Within rev-vdW-DF2, CHCN adsorbed on Mo(110) is found to have a d_min(C–Mo), adsorbate C to surface Mo of 2.16 angstrom, a d_min(N–Mo), adsorbate N to surface Mo of 2.10 angstrom, a d_C–H of the adsorbed species of 1.10 angstrom, a C–C bond distance in the adsorbate of 1.45 angstrom and a d_C–N of the adsorbed species of 1.36 angstrom.